Computed values

an N vacancy with added 2 F near the interface of Si3N4 on the polar faces of Al0.25Ga0.75N, 1.4 Å into the Al0.25Ga0.75N from interface 1, the metal face, (0001), of Al0.25Ga0.75N against Si3N4 | r2SCAN meta-GGA (remark: one site in one model; not checked against measurements) | total detachment energy of 2 F to free atoms at unchanged charge state +1 9.26 eV | total detachment energy of 2 F to free atoms at unchanged charge state 0 8.94 eV | total detachment energy of 2 F to free atoms at unchanged charge state -1 9.72 eV | binding energy of 2 F atoms with respect to free atoms, positive for bound, Fermi level at the Al0.25Ga0.75N valence-band edge 9.09 eV | binding energy relative to 2 free F atoms (positive if bound), Fermi level at mid-gap of Al0.25Ga0.75N 9.26 eV | binding energy w.r.t. 2 gas-phase F atoms (positive when bound), Fermi level at the conduction band edge of Al0.25Ga0.75N 9.71 eV
O vacancy decorated with 2 F atoms in the interfacial region of Al2O3 on In0.5Ga0.5As(110), 0.3 Å into the amorphous Al2O3 from interface 1, the upper (110) face of In0.5Ga0.5As against Al2O3 | r2SCAN meta-GGA (remark: one site in one model; includes a wider rearrangement of the stack; not checked against measurements) | total detachment energy of 2 F to free atoms at unchanged charge state 0 9.89 eV | binding energy of 2 F atoms with respect to free atoms, positive for bound, Fermi level at the In0.5Ga0.5As valence-band edge 9.89 eV | binding energy relative to 2 free F atoms (positive if bound), Fermi level at mid-gap of In0.5Ga0.5As 9.89 eV | binding energy w.r.t. 2 gas-phase F atoms (positive when bound), Fermi level at the conduction band edge of In0.5Ga0.5As 9.89 eV
O vacancy with 2 F atoms added near the interface between amorphous HfO2 and monolayer MoS2, 1.1 Å into the amorphous HfO2 from interface 1 | HSE06+D3(BJ) (remark: one site in one model; the defect moves or rebonds away from this site; includes a wider rearrangement of the stack; not checked against measurements) | total detachment energy of 2 F to free atoms at unchanged charge state 0 12.11 eV
O vacancy with added 2 F near the interface of SiO2 on the polar faces of 4H-SiC, 0.7 Å into the amorphous SiO2 from interface 2, the C face, (000-1), of 4H-SiC against SiO2 | r2SCAN meta-GGA (remark: one site in one model; not checked against measurements) | total detachment energy of 2 F to free atoms at unchanged charge state 0 8.90 eV | binding energy (positive if bound) relative to 2 free F atoms (Fermi level at the VBM of 4H-SiC) 8.90 eV | binding energy (positive if bound) relative to 2 free F atoms (Fermi level at mid-gap of 4H-SiC) 8.90 eV